[HSE06 on r2SCAN geometries] amorphous oxide with a metal composition of In:Ga:Zn = 2:1:3, O atom (bonded to 1 In, 1 Ga and 2 Zn; 2.81 Å from the defect) at an O vacancy with one H 3.7 Å away (charge +1; as H on metal; the missing O was bonded to 3 In and 2 Zn; the metals nearest to the vacant site are Zn at 2.2 Å, In at 2.2 Å, In at 2.3 Å, In at 2.5 Å and Zn at 2.5 Å) (remark: such values missed their lab check; a learned potential made the glass): quadrupole coupling C_Q of ¹⁷O = -2.30 MHz
[LAK on r2SCAN geometries] amorphous oxide with a metal composition of In:Ga:Zn = 1:2:1, O atom (neighbours Ga at 1.87 Å (which has 5 O), Ga at 1.88 Å (3 O), In at 2.08 Å (5 O); 2.57 Å from the defect) at an O vacancy (charge 0; the missing O was bonded to 1 In and 2 Ga; nearest metals Ga at 1.6 Å, Ga at 1.6 Å, In at 2.9 Å, Ga at 3.1 Å and Zn at 3.1 Å) (remark: such values missed their lab check; a learned potential made the glass): quadrupole coupling C_Q of ¹⁷O = 3.83 MHz, field-gradient asymmetry η = 0.21
[r²SCAN] a-Ga-Zn-O (cation ratio Ga:Zn = 1:2), O atom (bonded to 1 Ga and 3 Zn; 3.47 Å from the defect) at an O vacancy holding two H (charge +2; as one H on metal and a hydroxyl; the missing O was bonded to 2 Ga and 1 Zn; nearest metals Ga at 1.9 Å, Ga at 1.9 Å, Ga at 2.9 Å, Zn at 3.0 Å and Zn at 3.3 Å) (remark: such values missed their lab check; a learned potential made the glass; the sign means little, as η is near 1): quadrupole coupling C_Q of ¹⁷O = -1.93 MHz, field-gradient asymmetry η = 0.97
[r²SCAN] amorphous oxide with a metal composition of In:Ga:Zn = 2:3:1, O atom (bonded to 3 Ga; 2.35 Å from the defect) at an O vacancy (charge +2; the missing O was bonded to 2 Ga and 1 Zn; nearest metals Ga at 2.0 Å, Zn at 2.1 Å, Zn at 2.7 Å, Ga at 3.2 Å and Ga at 3.2 Å) (remark: such values missed their lab check; a learned potential made the glass; includes a lasting rearrangement of the glass): quadrupole coupling C_Q of ¹⁷O = 6.20 MHz, field-gradient asymmetry η = 0.24
[HSE06 on r2SCAN geometries] amorphous Ga-Zn oxide (Ga:Zn = 1:1), O atom (bonded to 1 Ga and 2 Zn; to 1 Ga and 3 Zn without the defect; 2.85 Å from the defect) at an O vacancy holding one H (charge -1; as H on metal; the missing O was bonded to 1 Ga and 2 Zn; nearest metals Zn at 1.5 Å, Zn at 2.1 Å, Ga at 2.7 Å, Ga at 2.9 Å and Ga at 3.4 Å) (remark: such values missed their lab check; a learned potential made the glass; metals trap two of the electrons): quadrupole coupling C_Q of ¹⁷O = 4.95 MHz
[HSE06 on r2SCAN geometries] amorphous In-Zn oxide (In:Zn = 1:1), O atom (bonded to 2 In and 2 Zn; 3.30 Å from the defect) at an O vacancy (charge +2; the missing O was bonded to 4 In; nearest metals In at 2.6 Å, In at 2.7 Å, In at 2.7 Å, In at 2.8 Å and Zn at 3.4 Å) (remark: such values missed their lab check; a learned potential made the glass; includes a lasting rearrangement of the glass): quadrupole coupling C_Q of ¹⁷O = -4.36 MHz
[HSE06 on r2SCAN geometries] a-Ga-Zn-O (cation ratio Ga:Zn = 2:1), O atom (neighbours Ga at 1.80 Å (which has 4 O), Ga at 1.85 Å (3 O), Zn at 1.92 Å (4 O); 2.8 Å from the defect) at an O vacancy holding one H (charge -1; as H on metal; the missing O was bonded to 3 Ga; nearest metals Ga at 1.6 Å, Ga at 1.7 Å, Ga at 2.2 Å, Zn at 3.3 Å and Ga at 3.5 Å) (remark: such values missed their lab check; a learned potential made the glass; metals trap two of the electrons): quadrupole coupling C_Q of ¹⁷O = 4.28 MHz, field-gradient asymmetry η = 0.32
[HSE06 on r2SCAN geometries] amorphous In-Ga-Zn oxide (In:Ga:Zn = 1:4:1), O atom (bonded to 1 In and 2 Ga at 1.84 to 2.15 Å), defect-free, quenched sample 8 (remark: such values missed their lab check; a learned potential made the glass): quadrupole coupling C_Q of ¹⁷O = 6.55 MHz
[LAK on r2SCAN geometries] amorphous In2O3, O atom (bonded to 4 In; to 3 In without the defect; 2.75 Å from the defect) at an O vacancy holding two H (charge 0; as two H on metals; the missing O was bonded to 4 In; nearest metals In at 2.0 Å, In at 2.2 Å, In at 2.3 Å, In at 2.4 Å and In at 3.3 Å) (remark: such values missed their lab check; a learned potential made the glass): quadrupole coupling C_Q of ¹⁷O = 3.24 MHz
[r²SCAN] a-In-Zn-O (cation ratio In:Zn = 5:1), O atom (bonded to 4 In at 2.05 to 2.47 Å) (the lower in coupling of 2 such), defect-free, quenched sample 7 (remark: such values missed their lab check; a learned potential made the glass): quadrupole coupling C_Q of ¹⁷O = -3.33 MHz, field-gradient asymmetry η = 0.53
[LAK on r2SCAN geometries] a-InGaZnO4 obtained at a quenching rate of 3 K ps⁻¹, O atom (bonded to 2 In and 1 Zn; to 3 In and 1 Ga without the defect; 3.50 Å from the defect) at an O vacancy holding one H (charge -1; as H on metal; the missing O was bonded to 1 In, 1 Ga and 1 Zn; nearest metals Ga at 1.6 Å, In at 1.9 Å, Zn at 1.9 Å, Ga at 3.2 Å and In at 3.5 Å) (remark: such values missed their lab check; a learned potential made the glass; metals trap two of the electrons, and in HSE06 such forms are almost never as stable as charge +1; includes a lasting rearrangement of the glass): quadrupole coupling C_Q of ¹⁷O = 3.23 MHz
[r²SCAN] a-Ga-Zn-O (cation ratio Ga:Zn = 1:5), O atom (bonded to 1 Ga and 3 Zn at 1.87 to 2.09 Å) (the lower in coupling of 2 such), defect-free, quenched sample 4 (remark: such values missed their lab check; a learned potential made the glass): quadrupole coupling C_Q of ¹⁷O = 2.22 MHz, field-gradient asymmetry η = 0.65